Calculated properties

Compound & Space group & Case & Method & Remark & Result \\
\hline
Al$_4$Ga$_3$N$_3$As$_4$ & Imm2 & - & PET-MAD-S 1.6 (machine-learned potential) & - & bulk modulus 102 GPa \\
Nb$_6$AlSn intermetallic & Pm$\bar{3}$ & - & DFT (LDA) & doubtful: it includes the strain energy of another functional's geometry & energy of mixing from Nb3Al and Nb3Sn in the Pm-3n structure 3.219 meV/atom \\
Li$_3$Ca$_2$Sc$_3$ intermetallic & Amm2 & - & HSE12s & - & density of states within about 0.4 eV of the Fermi level 1.052 states/eV per atom; highest zone-centre vibration of the computed cell 321.1 cm⁻¹ \\
MoWSSe$_3$ & P2$_1$/m & - & PET-OMat-S+D3(BJ) (machine-learned potential) & - & shear modulus (Hill average) 34.51 GPa; Young's modulus (Hill average) 85.47 GPa; Poisson's ratio (Hill average) 0.238 \\
cobalt silicide (Co$_2$Si$_3$) & P$\bar{3}$m1 & (0001)-oriented surface, 18.5 Å thick layer & DFT (PBEsol) & - & net moment 0.06 μB per atom \\
Y2Ge3 & Immm & neutral Y interstitial, 25-atom cell, Y-rich & MS-B86bl & doubtful: it includes the strain energy of another functional's geometry & defect formation energy 2.41 eV \\
Mg2Zn3Se5 & I-4m2 & (100) surface, 4.1 Å film & HISS & - & ionization potential 7.02 eV \\
AgTlO2 & R-3m & (11-20) surface, 12.0 Å film & DFT (LDA) & doubtful & work function 5.60 eV \\
cobalt iodide (CoI$_3$) & R$\bar{3}$ & freestanding sheet, 1 ML & GW (G0W0 from r2SCAN) & - & computed smallest direct gap 2.785 eV \\
hexagonal WSi$_2$ & P6$_2$22 & Ti-for-Si substitution, 1/18 substitution & hybrid DFT (HSE06) & doubtful: it includes the strain energy of another functional's geometry & substitution energy 0.26 eV \\
Na$_2$BeSiSe$_4$ & I$\bar{4}$ & - & PET-OMat-S (machine-learned potential) & doubtful: the cell is unstable against strain in DFT & elastic constant C44 22.39 GPa; Poisson's ratio (Hill average) 0.342; longitudinal speed of sound in a polycrystal 3.786 km/s; transverse speed of sound in a polycrystal 1.856 km/s; elastic Debye temperature 214.5 K \\
Cd2Hg4Zn6Te9Se3 & Fmm2 & - & MACE-MPA-0 (machine-learned potential) & - & volume 31.6 Å³ per atom \\
InSbS$_2$ & Cm & - & evGW0@r2SCAN & - & computed band gap 0.63 eV \\
Co$_{10}$CuNi intermetallic & Cm & - & DFT (PBEsol) & doubtful: it relaxed to a cell whose proportions differ from the given one's by over 8% & energy of formation 0.03 eV per atom \\
HfMg$_2$GeO$_6$ & R3 & - & SCAN & - & volume 10.4 Å³ per atom \\
Ti$_2$Cu$_3$Al intermetallic & Cmmm & (010)-oriented surface, 19.0 Å thick layer & DFT (PBEsol) & - & surface energy 2.05 J/m² \\
Ca4Pd2Au & R-3m & (0001) surface, 8.1 Å film & WC & - & work function 2.57 eV \\
Mg$_3$IrAu$_2$ intermetallic & P4/mmm & (110)-oriented surface, 4.4 Å thick layer & r2SCAN+SOC & - & computed band gap 0.00 eV \\
titanium tantalum carbide (TiTa$_4$C$_4$) & I4/m & - & OFR2 & - & density of states within about 0.4 eV of the Fermi level 0.398 states/eV per atom \\
CdZnS2 & Cm & (010) surface, 9.8 Å film & hybrid DFT (HSE06) & - & computed band gap 2.92 eV \\
Al$_5$GaP$_3$As$_3$ & Pm & neutral Ga-on-Al antisite defect (site 2 of 5), supercell size: 24 atoms, reference: pure elements & DFT (r2SCAN) & - & defect formation energy 0.39 eV \\
NiCuAl$_3$ intermetallic & - & (11$\bar{2}$0) slab, about 8 Å thick, with cobalt in place of the outermost aluminum & DFT (PBEsol) & - & work function 4.67 eV \\
SrCoNi$_2$ intermetallic & R$\bar{3}$m & - & DFT (LDA) & - & lowest optical phonon at the zone centre (negative if imaginary) 75.75 cm⁻¹ \\
Ru$_3$Co$_3$Ni$_2$Al$_4$ intermetallic & P2/m & (100)-oriented surface, 18.2 Å thick layer & SevenNet-l3i5 (machine-learned potential) & - & surface energy 2.08 J/m² \\
Sb4SiSe7S & R3m & - & MACE-MPA-0 (machine-learned potential) & - & highest zone-centre vibration of the computed cell 378.6 cm⁻¹; energy of mixing from Sb4SiSe8 and Sb4SiS8 in the F-43m structure -4.860 meV/atom \\
Sc$_3$Rh$_4$Zn intermetallic & R$\bar{3}$m & (10$\bar{1}$0)-oriented surface, 3.8 Å thick layer & HISS & - & computed band gap 0.00 eV \\
α-quartz GeO$_2$ & P3$_1$21 & Fe-for-Ge substitution, 1/9 substitution & DFT (PBEsol) & doubtful: two programs disagree under PBEsol & substitution energy 2.60 eV \\
magnesium molybdenum silicide (MgMo$_2$Si$_2$) & P4/mbm & neutral interstitial O atom, supercell size: 30 atoms, reference: pure elements & LAK & doubtful: it includes the strain energy of another functional's geometry & defect formation energy -1.01 eV \\
calcium platinum copper germanide (Ca$_2$Pt$_4$CuGe$_3$) & P$\bar{4}$m2 & neutral vacancy on the Pt sublattice (site 2 of 3), supercell size: 30 atoms, reference: pure elements & DFT (PBEsol) & - & defect formation energy 1.25 eV \\
m-HfO$_2$ & - & Y-for-Hf substitution, with 12.5% yttrium & DFT (PBEsol) & - & lattice constant a 5.173 Å; lattice constant b 5.169 Å; lattice constant c 5.282 Å; mean distance from the doped site to its 7 nearest neighbours 2.256 Å; change in volume per atom 2.720 % \\
lutetium scandium oxide (LuScO$_3$) & Pnma & (100)-oriented surface, 5.6 Å thick layer & HSE12 & - & computed smallest direct gap 4.659 eV \\
MnIr$_2$Co intermetallic & P4/mmm & vanadium-for-Mn substitution, 1/8 substitution & DFT (PBEsol) & - & substitution energy -1.13 eV \\